Calculated properties

- cubic VNbFe4 (space group #216), fixed VReFe4 cell: PBEsol+DMFT largest long-lived d-shell local moment in the paramagnetic state 0.723 Bohr magnetons, maximum instantaneous local moment of a d shell 2.027 Bohr magnetons, quasiparticle mass enhancement factor m*/m_b 1.903
- tetragonal Co2B (dicobalt boride) (space group #140), biaxially strained by +2.4% in the (001) plane, cell otherwise fixed: PBEsol+DMFT largest long-lived d-shell local moment in the paramagnetic state 0.471 Bohr magnetons, maximum instantaneous local moment of a d shell 1.505 Bohr magnetons, quasiparticle mass enhancement factor m*/m_b 1.815
- tetragonal CrPd12Zn3 (space group #123): PBEsol+DMFT largest long-lived d-shell local moment in the paramagnetic state 4.115 Bohr magnetons, maximum instantaneous local moment of a d shell 4.234 Bohr magnetons
- K3RhO4 (space group I4/mmm): PBEsol+DMFT largest long-lived d-shell local moment in the paramagnetic state 0.485 Bohr magnetons, maximum instantaneous local moment of a d shell 1.446 Bohr magnetons
- cubic NbCo4Pt (space group #216), (001) in-plane biaxial strain of +3%: PBEsol+DMFT largest long-lived d-shell local moment in the paramagnetic state 0.637 Bohr magnetons, maximum instantaneous local moment of a d shell 1.744 Bohr magnetons, quasiparticle mass enhancement factor m*/m_b 1.888
- tetragonal Cu2MnGeS4 (space group #121), (001) in-plane biaxial strain of +2%: PBEsol+DMFT largest long-lived d-shell local moment in the paramagnetic state 4.775 Bohr magnetons, maximum instantaneous local moment of a d shell 4.799 Bohr magnetons
- TiAu4 (space group I4/m), -1% biaxial strain in the (001) plane: PBEsol+DMFT largest long-lived d-shell local moment in the paramagnetic state 0.351 Bohr magnetons, maximum instantaneous local moment of a d shell 1.688 Bohr magnetons, quasiparticle mass enhancement factor m*/m_b 1.287
- VSn4Te10 (space group P-3m1), -3% uniaxial strain along [11-20], other dimensions held: PBEsol+DMFT largest long-lived d-shell local moment in the paramagnetic state 2.364 Bohr magnetons, maximum instantaneous local moment of a d shell 2.728 Bohr magnetons, quasiparticle mass enhancement factor m*/m_b 1.979
- monoclinic Cr3Pt7 (space group #12): PBEsol+DMFT largest long-lived d-shell local moment in the paramagnetic state 3.593 Bohr magnetons, maximum instantaneous local moment of a d shell 3.820 Bohr magnetons
- monoclinic InMnI3 (space group #12): PBEsol+DMFT largest long-lived d-shell local moment in the paramagnetic state 4.853 Bohr magnetons, maximum instantaneous local moment of a d shell 4.868 Bohr magnetons
- Pt5Pd3 (space group R-3m): PBEsol+DMFT largest long-lived d-shell local moment in the paramagnetic state 0.105 Bohr magnetons, maximum instantaneous local moment of a d shell 0.759 Bohr magnetons, quasiparticle mass enhancement factor m*/m_b 1.068
- orthorhombic Mo2Co5Rh (space group #38): PBEsol+DMFT largest long-lived d-shell local moment in the paramagnetic state 0.294 Bohr magnetons, maximum instantaneous local moment of a d shell 1.773 Bohr magnetons, quasiparticle mass enhancement factor m*/m_b 1.530
- tetragonal Y2Mn3CoGa4 (space group #115): PBEsol+DMFT (remark: not the ground state) largest long-lived d-shell local moment in the paramagnetic state 3.379 Bohr magnetons, maximum instantaneous local moment of a d shell 3.573 Bohr magnetons
- rhombohedral Fe3Ni5 (space group #166), (0001) in-plane biaxial strain of +0.8%: PBEsol+DMFT largest long-lived d-shell local moment in the paramagnetic state 1.979 Bohr magnetons, maximum instantaneous local moment of a d shell 2.455 Bohr magnetons
- trigonal NbWAl10 (space group #149): PBEsol+DMFT largest long-lived d-shell local moment in the paramagnetic state 0.173 Bohr magnetons, maximum instantaneous local moment of a d shell 1.752 Bohr magnetons, quasiparticle mass enhancement factor m*/m_b 1.042
- orthorhombic FeAu2In (space group #47): PBEsol+DMFT largest long-lived d-shell local moment in the paramagnetic state 2.427 Bohr magnetons, maximum instantaneous local moment of a d shell 2.630 Bohr magnetons